r2SCAN molecular dynamics run on bare amorphous Al2O3, recoil ejection of O from the surface, kick along the outward normal to the O atom, which has 3 O-Al bonds to the surface and lies 0.71 Å below the highest atom, 1.11 nm² cell at 0 K, one trajectory after a recoil of 12.44 eV (remark: a learned potential made the glass) finished: m(O) within the atomic spheres at t = 4.48 fs = 0.00 μB, m(O) within the atomic spheres at t = 9.44 fs = 0.00 μB, m(O) within the atomic spheres at t = 14.34 fs = 0.00 μB, m(O) within the atomic spheres at t = 21.62 fs = 0.46 μB, m(O) within the atomic spheres at t = 30.29 fs = 1.20 μB, m(O) within the atomic spheres at t = 40.03 fs = 1.32 μB